LDA gives BaSn3O4 in P-62c (remark: doubtful: it includes the strain energy of another functional's geometry) a formation energy of -2.00 eV/atom. PBEsol predicts that a Sb substitutional on Si (Sb_Si) in δ-FeAl3Si2 in Pbcn (1 in 8) has a substitution energy of 0.85 eV. r2SCAN gives the (10-10) surface of Pd2AuZn6 in P-62m (6.4 Å film) a work function of 4.59 eV. LDA gives an In substitutional on Sn (In_Sn) in Ca6Sn2NS in Fm-3m (1 in 8) a density of states within about 0.4 eV of the Fermi level of 0.489 states/eV per atom. HSE06 gives ordered Rb0.5Li0.5Cl in P4/nmm a computed widest gap near the Fermi level of 6.084 eV and a computed gap between filled and empty levels of 6.084 eV. r2SCAN gives the (110) surface of LaSc2Al3 in P4/mmm (9.8 Å film) a work function of 3.09 eV. DD-r2SCANH gives Bi2Si3O9 in P63/m a computed widest gap near the Fermi level of 6.523 eV and a computed gap between filled and empty levels of 6.523 eV. PBEsol gives a neutral Zn vacancy (next to 3 Zn) in Y2PtZn3 in Pmm2 (24-atom cell, from the pure elements) a formation energy of 1.51 eV. PBEsol predicts that VNi5 in Cmmm has a density of states within about 0.4 eV of the Fermi level of 1.127 states/eV per atom. LDA gives Ni substituting for C (2-fold site) in Mg2C3 in Pnnm (1 in 24) a computed widest gap near the Fermi level of 1.000 eV and a computed gap between filled and empty levels of 0.273 eV. PBEsol predicts that a neutral Zr-site vacancy (V_Zr) in Zr3Ti3GaSb2 in P-62m (27-atom cell) has a density of states within about 0.4 eV of the Fermi level of 0.776 states/eV per atom. LDA predicts that a neutral Al-on-Pd antisite defect (Al_Pd) in Sr2PdAl in R3m (28-atom cell, from the pure elements) (remark: doubtful: it includes the strain energy of another functional's geometry) has a formation energy of 1.05 eV. PBEsol predicts that YMn3AlGa3O12 in R-3 (remark: not the ground state) has a Poisson's ratio (Hill average) of 0.287, a longitudinal speed of sound in a polycrystal of 7.840 km/s, a transverse speed of sound in a polycrystal of 4.284 km/s and an elastic Debye temperature of 666.2 K. HSEsol predicts that the (110) surface of Ir2Si in Fm-3m (11.9 Å film) (remark: doubtful: it includes the strain energy of another functional's geometry) has a surface energy of 2.46 J/m2. HSE03 gives Ca2RhNiGe2 in P-4m2 a density of states within about 0.4 eV of the Fermi level of 0.664 states/eV per atom. r2SCAN+rVV10 predicts that La2HfRuAs2O2 in P-4m2 has a computed band gap of 0.00 eV. HISS gives Cl substituting for I (site 1 of 2) in a sheet of ZrI2 (1 in 24) an electron affinity of 3.68 eV. r2SCAN+D3(BJ) gives a freestanding sheet of USbAsO6 in Cm (1 layer) a mean distance to the nearest neighbour of 1.845 Å, a height between the outermost atoms of 3.264 Å, a lattice constant a of 4.028 Å and a lattice constant b of 13.12 Å. BLYP gives LaMo2Si2C in P4/mmm (remark: doubtful: it includes the strain energy of another functional's geometry) a formation energy of -0.39 eV/atom. PBEsol predicts that Cu on a lattice site (Cu_Fe) in hcp Fe (1 in 36) (remark: doubtful: the cells may be in different spin or electronic states, so their differences needn't come from the stated change) has a net spin moment of the cell of 2.283 μB. r2SCAN predicts that TlAlPo2 in I4/mcm has a mean electron effective mass of 0.32 m_e. HSE06 gives the (11-20) surface of KZn4P3 in R-3m (4.0 Å film) a mean distance to the nearest neighbour of 2.440 Å, a distance between the film's outermost nuclei of 2.975 Å and a shortest distance between two atoms of 2.269 Å. HSE06 predicts that a Nb substitutional on Ti (Nb_Ti) in TiAl3 in C2/m (1 in 9) has a substitution energy of 0.10 eV. HLE17 predicts that a neutral Sb-site vacancy (V_Sb) in HfNi6Sb in P4/mmm (32-atom cell) has a density of states within about 0.4 eV of the Fermi level of 0.555 states/eV per atom.